DFT results

Formula & Space group & System & Functional & Ionization potential [eV] \\
\hline
K5AuCl4 (potassium gold chloride) & C2/m & (0 1 0)-oriented surface, 8.9-Å-thick slab & r²SCAN & 5.01 \\
Sr2ZrO4 (strontium zirconium oxide) & Pbam & (0 1 0)-oriented surface, 5.1-Å-thick slab & HSE & 4.94 \\
MgZn2Te3 & C2221 & (110) surface, 5.9 Å film & HSE & 6.21 \\
LaYBi2 intermetallic & R-3m & (11-20)-oriented surface, 4.5-Å-thick slab & DFT-LDA & 4.30 \\